Calculated properties

ordered LiCl0.5Br0.5 (R-3m) by r²SCAN+rVV10 → V/N 18.2 Å³ per atom
BeZn2S3 (Imm2), at 3 GPa by r²SCAN → computed Eg 3.45 eV
Ca3MgSe4 (Imm2) by r²SCAN → computed Eg 2.60 eV
Sc2In2YN5 (R3m) by PET-OMAD-S+D3(BJ) (machine-learned potential) → lowest optical-branch frequency at the BZ center (negative for an imaginary mode) 87.58 cm^-1, directionally averaged lattice thermal conductivity κL at 300 K 10.73 W/(m K), phonon thermal conductivity κph in the plane normal to c at 300 K 11.71 W/(m K), κL along the c axis at 300 K 8.760 W/(m K), average lattice thermal conductivity of the isotopically pure crystal at 300 K 10.73 W/(m K)
PdNiAuIn (Pmmm) by AM05 → computed Eg 0.00 eV
Ti2HgCl4 (C2/m), at 2 GPa by r²SCAN+D3(BJ) → lowest optical-branch frequency at the BZ center (negative for an imaginary mode) 17.69 cm^-1
Ti3NiPd2Ge3 (Amm2), +4.5% uniaxial deformation along [100] by mBEEF → V/N 14.9 Å³ per atom
V3TaN (Pm-3m) by r²SCAN+SOC → near-Fermi-level density of states (DOS, window half-width ≈ 0.2 eV) 1.028 states/eV per atom
LaN (P63/mmc) by revPBE0 → computed minimum vertical band gap 2.046 eV
Ga4Al2N3P3 (C222) by MACE-MPA-0 (machine-learned potential) → formation energy per atom -0.44 eV atom⁻¹
SrMgInAl2 (Imm2) by GGA-PBEsol → V/N 24.3 Å³ per atom
RaAu2Cl6 (Immm) by HSE → near-Fermi-level density of states (DOS, window half-width ≈ 0.2 eV) 0.099 states/eV per atom